When P on Al's site in InAl3As4 (P-43m) (an ordered alloy) is calculated with r²SCAN, the Bader charge of the P atom (defect charge +2) is -0.09 e, the Bader charge of the P atom (defect charge +1) is 0.01 e, the Bader charge of the P atom (defect charge 0) is 0.09 e, the Bader charge of the P atom (defect charge -1) is -0.21 e and the Bader charge of the P atom (defect charge -2) is -0.33 e. We ran r²SCAN on a P-on-Se substitution in magnesium zinc selenide MgZn7Se8 (No. 216) (an ordered alloy, on the 16e site with 3 Zn + 1 Mg neighbours at a mean 2.47 Å) and found that its Bader charge of the P atom (defect charge -1) is -1.21 e. When a P-on-As substitution in luzonite Ga3AlAs4 (an ordered alloy) is calculated with r²SCAN, the Bader charge of the P atom (defect charge 0) is -1.23 e. We ran r2SCAN+rVV10 on a neutral P atom on Sb's site in bare GaSb(110) surface (1.58 nm² cell) and found that its Bader charge of the P atom (in the top atomic layer) is -0.80 e, its Bader charge of the P atom (in the second atomic layer) is -0.88 e, its Bader charge of the P atom (in the third atomic layer) is -0.86 e, its Bader charge of the P atom (in the fourth atomic layer) is -0.86 e and its Bader charge of the P atom (in the sixth atomic layer) is -0.86 e.